First-principles data

According to r2SCAN+rVV10, neutral Va_Ca (site 1 of 3) in CoCa5O6 (space group C2/m, no. 12) (36-site supercell, all Δμ = 0 relative to the elemental phases) (remark: doubtful: it includes the strain energy of another functional's geometry) has a ΔE_f of 5.76 eV.
At the PBEsol+DMFT level, Fe4La3CaO12 (space group Pm, no. 6) shows a largest lasting magnetic moment of any d shell in the paramagnetic regime of 4.416 μ_B and a max. instantaneous d moment of 4.482 μ_B.
According to MS0, the (010) facet of RbFrO4 (space group C2/m, no. 12) (4.3 Å thick film) has a DOS within ~0.2 eV of E_F of 1.965 states/eV per atom.
According to DFT-r2SCAN, a neutral Hf vacancy in HfZrAs2S2 (space group C2) (30-atom cell, from the pure elements) has a ΔE_f of 6.19 eV.
At the PBEsol+SOC level, a neutral K vacancy in K2FeGeTe4 (space group I-42m) (32-atom cell) (remark: doubtful: the moment doesn't fit the electron count, so bands are partly filled on this k-mesh) shows a net spin magnetisation per cell of 16.66 μ_B, a largest atomic spin magnetic moment of 3.278 μ_B and a maximum absolute m_orb over all atomic sites of 0.110 μ_B.
At the DFT-r2SCAN level, K3NiO2 (space group P41212) shows a largest atomic spin magnetic moment of 0.844 μ_B.
At the DFT-PBEsol level, the (100) facet of AlIn2Sc5 (space group I4/mmm, no. 139) (4.5 Å thick film) shows an E_vac − E_F of 3.27 eV.
At the PET-OMat-S+D3(BJ) (machine-learned potential) level, Hg3TeSe2 (space group Pm) shows an ω_max(Γ) of the simulation cell of 167.2 cm⁻¹ and a ΔE_mix vs. R3m HgSe and R3m HgTe of 6.179 meV per atom.
At the WC level, MnLiF4 (space group P2_1/c, no. 14) shows a net magnetization of 0.67 μ_B/atom.
According to DFT-HSE06, a (100) film of CaAuZn3 (about 8 Å thick, with Cu for the outermost Au) has a computed energy gap of 0.00 eV.
According to DFT-PBEsol, Fe_Ge in Ni2Ge (space group P6_3/mmc, no. 194) (1-in-12 replacement) has an energy of substitution of 1.31 eV.
At the r2SCAN+D3(BJ) level, a sheet of Mo4S5Se2Te (space group Pm) (3 layers) (remark: doubtful) shows an E_vac − E_CBM of 3.87 eV.
At the PET-MAD-S 1.6 (machine-learned potential) level, ordered Sc5Hf0.5Zr0.5Ag4 (space group I4/mmm, no. 139) shows a polycrystalline transverse sound velocity of 2.383 km/s and an elastic-constant Debye temperature T_D of 288.0 K.
According to DFT-r2SCAN, neutral Va_Si (site 5 of 6) in GeSi5 (space group R3, no. 146) (48-atom supercell, Si-rich conditions) (remark: doubtful: it includes the strain energy of another functional's geometry) has a ΔE_f of 3.83 eV.
At the DFT-PBEsol level, ZrHfO (space group P2/m, no. 10) shows a computed energy gap of 0.00 eV.
At the PET-OMat-S (machine-learned potential) level, CuAg2Co (space group Pmm2, no. 25) shows a compression modulus of 113 GPa.